- crystalline TaTc gate on a-ZrO₂, with 2 O/nm² at the interface: DFT (r2SCAN) (remark: a learned potential made the glass; this method failed its lab check) EWF 3.865 eV
- crystalline W₃ScN₄ gate on a-HfO₂, with 4.5 O/nm² at the interface: DFT (r2SCAN) (remark: a learned potential made the glass; this method failed its lab check) EWF 4.515 eV
- Ti₃Ba gate on a-HfO₂: DFT (r2SCAN) (remark: a learned potential made the glass; this method failed a lab check: effective work function on HfO₂) EWF 3.293 eV
- Ba3Cr on amorphous HfO2: DFT (r2SCAN) (remark: a learned potential made the glass; this method failed a lab check: effective work function on HfO₂) EWF 3.242 eV
- Co₃Sc gate on a-ZrO₂: DFT (r2SCAN) (remark: a learned potential made the glass; this method failed a lab check: effective work function on HfO₂) EWF 3.794 eV
- Hf₃Sb gate on a-HfO₂: DFT (r2SCAN) (remark: a learned potential made the glass; this method failed a lab check: effective work function on HfO₂) EWF 3.412 eV
- crystalline MoTaN₂ gate on a-Al₂O₃, with 7 O/nm² at the interface: DFT (r2SCAN) (remark: a learned potential made the glass; this method failed its lab check) EWF 5.457 eV
- largely disordered Ir₃Lu gate on a-ZrO₂: DFT (r2SCAN) (remark: a learned potential made the glass; this method failed its lab check) EWF 4.364 eV
- crystalline Hf₃NbN₄ gate on a-HfO₂, with 7 O/nm² at the interface: DFT (r2SCAN) (remark: a learned potential made the glass; this method failed its lab check) EWF 4.523 eV
- IrOs gate on a-ZrO₂: DFT (r2SCAN) (remark: a learned potential made the glass; this method failed a lab check: effective work function on HfO₂) EWF 4.659 eV
- crystalline Mo₃Hf gate on a-HfSiO₄, with 4.5 O/nm² at the interface: DFT (r2SCAN) (remark: a learned potential made the glass; this method failed its lab check) EWF 4.265 eV
- W3Lu on amorphous ZrO2: DFT (r2SCAN) (remark: a learned potential made the glass; this method failed a lab check: effective work function on HfO₂) EWF 3.589 eV